First-principles data

Within HSE06, substitutional manganese on the hafnium site (Mn_{Hf}) in a-Hf–O (33.3 at.% Hf and 66.7 at.% O) (remark: this method missed its lab check; a learned potential made the glass) is found to have a standard deviation over sites of the vertical level above valence band (charge +1 to 0) of 1.00 eV, a standard deviation over sites of the vertical level above valence band (charge 0 to -1) of 0.27 eV, a standard deviation over sites of the vertical level above valence band (charge -1 to 0) of 0.27 eV, a standard deviation over sites of the vertical level above valence band (charge -1 to -2) of 0.32 eV and a standard deviation over sites of the vertical level above valence band (charge -2 to -1) of 0.52 eV.

a-As0.18S0.82 was studied in r2SCAN+rVV10 (remark: a learned potential made the glass; this method failed its lab check; its conductivities tend to be low), where its Allen-Feldman thermal conductivity (600 K) equals 0.158 W/(m K).